## InPd6Mn (#123), substitutional thallium on the indium site (Tl(In)), 1-in-4 replacement
HSE06 results
substitution energy: 0.96 eV

## GaO (gallium monoxide) (#44), (110) face, 8.6 Å slab
r²SCAN+rVV10 results
computed VBM–CBM gap: 0.00 eV

## YScO3 (Pnma), (001) surface, 8.1 Å film
PBEsol results
E_vac − E_VBM: 5.93 eV

## Cd3Zn4S7 (Cm), neutral Zn vacancy (site 2 of 4), 28-atom cell, from the pure elements
PBEsol results
remark: doubtful: it relaxed to a cell whose proportions differ from the given one's by over 8%
defect formation energy: 4.10 eV

## NiRb2Br4Cl2 (#139), substitutional platinum on the nickel site (Pt(Ni)), 1-in-4 replacement
HSE06 results
remark: doubtful: it includes the strain energy of another functional's geometry
substitution energy: -0.85 eV

## Au7Pd2 (#162), substitutional indium on the gold site (In(Au)) (next to 6 Au and 6 Pd), 1-in-21 replacement
TM results
remark: doubtful
near-Fermi-level density of states (DOS, window half-width ≈ 0.4 eV): 0.343 states/eV per atom

## Pd7YSi2 (#139), neutral interstitial hydrogen atom (H(i)), vs. pure elements, 30 atoms/cell
r2SCAN results
defect formation energy: 0.17 eV

## Fe2Pd5Au (Pbam), neutral Pd-on-Au antisite, 32-atom cell
r2SCAN results
average outward relaxation of the first-neighbor shell around the defect: -0.027 angstrom
maximum atomic displacement in the host lattice: 0.057 angstrom

## Rh8Ru (#139)
WC results
remark: doubtful: it includes the strain energy of another functional's geometry
E_f: 0.00 eV atom⁻¹

## AgCeAs2 (#129), (100) face, 6.1 Å slab
r2SCAN results
net magnetic moment μ: 0.11 μB/atom

## VMo3S5Se3 (#156), neutral vanadium antisite on the molybdenum site (site 2 of 3), vs. pure elements, 36 atoms/cell
r2SCAN results
remark: doubtful: it includes the strain energy of another functional's geometry
defect formation energy: -0.03 eV

## ordered Ga0.5Al0.5Se0.5S0.5 (#164)
r2SCAN results
remark: doubtful: it includes the strain energy of another functional's geometry
E_f: -0.81 eV atom⁻¹

## Ir2VSe6 (#12)
PBEsol+DMFT results
largest paramagnetic-state d-shell local moment at long times: 1.513 μ_B
largest unscreened (instantaneous) d-shell local moment: 2.259 μ_B
quasi-particle mass in units of the bare band mass: 2.520

## ordered Cd0.75Hg0.25S0.5Se0.5 (#160), (11-20) face, 10.5 Å slab
N12 results
remark: doubtful: it includes the strain energy of another functional's geometry
surface energy: 0.23 J/m2

## pyrochlore lanthanum stannate, substitutional silicon on the tin site (Si(Sn)), 1-in-8 replacement
HSE06 results
substitution energy: -1.70 eV

## ordered Ga0.25Al0.75P0.25Sb0.75 (#160), neutral phosphorus antisite on the aluminum site (P(Al)) (site 2 of 3), supercell size: 32 atoms
r2SCAN results
average outward relaxation of the first-neighbor shell around the defect: 0.044 angstrom
maximum atomic displacement in the host lattice: 0.046 angstrom

## CuInTe2 (copper indium telluride) (#160), neutral copper interstitial (Cu(i)), vs. pure elements, 28 atoms/cell
HSE06 results
remark: doubtful: it includes the strain energy of another functional's geometry
defect formation energy: 0.82 eV

## AgNiSr3 (#12), (110) face, 12.0 Å slab
HSE06 results
remark: doubtful: it includes the strain energy of another functional's geometry
surface energy: 0.57 J/m2

## ScB4 (#127), (100) face, 13.8 Å slab
PBEsol results
near-Fermi-level density of states (DOS, window half-width ≈ 0.2 eV): 0.191 states/eV per atom

## LaAgSb2 (P4/nmm), neutral Sb vacancy (4-fold site), 32-atom cell
r2SCAN results
remark: doubtful
near-Fermi-level density of states (DOS, window half-width ≈ 0.4 eV): 0.210 states/eV per atom

## BaFeCuGa5 (C2/m)
HSE06 results
computed VBM–CBM gap: 0.00 eV

## AgCuZn2 (#74)
HSE12 results
bulk modulus: 96 GPa

## Pt5W (#65)
PBEsol results
remark: without LO-TO splitting
ω_max(Γ): 186 1/cm

## YAlO3 (yttrium orthoaluminate) (#62), substitutional palladium on the aluminum site (Pd(Al)), x_Pd = 25%
DD-PBE0 results
computed ε(lowest unoccupied) − ε(highest occupied): 3.479 eV
M_tot per cell: 1 μ_B
maximum local spin moment: 0.616 μ_B